When a monoclinic Ba2Mg6In(100) slab [C2/m, No. 12] (film thickness 10.6 Å) is calculated with DFT (r2SCAN), the surface energy γ is 0.50 J/m².
We ran hybrid DFT (HSE06) on the (100) surface of Ag2GaAl6 [C2/m] (4.2 Å film) (remark: doubtful: it includes the strain energy of another functional's geometry) and found that its surface energy γ is 1.04 J/m².
We ran PET-OMAD-S (machine-learned potential) on the (100) surface of CdSnWO6 [P42nm] (4.8 Å film) and found that its surface energy γ is 0.85 J/m².
We ran DFT-PBEsol on a cubic NbCr(110) slab [Pm-3m, No. 221] (film thickness 4.3 Å) and found that its surface energy γ is 2.72 J/m².
We ran hybrid DFT (HSE06) on an orthorhombic TaWMo2(010) slab [Immm, No. 71] (film thickness 4.5 Å) (remark: doubtful: it includes the strain energy of another functional's geometry) and found that its surface energy γ is 3.24 J/m².
When the (100) surface of In2PSb [C2] (4.4 Å film) is calculated with DFT (r2SCAN), the surface energy γ is 0.44 J/m².
We ran r2SCAN+SOC on a hexagonal TiRuP(10-10) slab [P-62m, No. 189] (film thickness 10.7 Å) (remark: doubtful: it includes the strain energy of another functional's geometry) and found that its surface energy γ is 2.50 J/m².
When an orthorhombic HfMoGe(100) slab [Pnma, No. 62] (film thickness 10.4 Å) is calculated with DFT (LDA) (remark: doubtful: it includes the strain energy of another functional's geometry), the surface energy γ is 2.96 J/m².
We ran PET-OMAD-S (machine-learned potential) on the (11-20) surface of kotulskite (PdTe) [P63/mmc] (6.2 Å film) and found that its surface energy γ is 0.61 J/m².
We ran DFT (r2SCAN) on a monoclinic MgSiPAs(010) slab [Cc, No. 9] (film thickness 4.1 Å) and found that its surface energy γ is 0.68 J/m².
When an orthorhombic Cd3Zn2SeTe4(100) slab [Imm2, No. 44] (film thickness 8.8 Å) is calculated with HISS (remark: doubtful: it includes the strain energy of another functional's geometry), the surface energy γ is 0.27 J/m².
When a tetragonal Pt8Ge(100) slab [I4/mmm, No. 139] (film thickness 8.3 Å) is calculated with PET-MAD-S 1.6 (machine-learned potential), the surface energy γ is 1.60 J/m².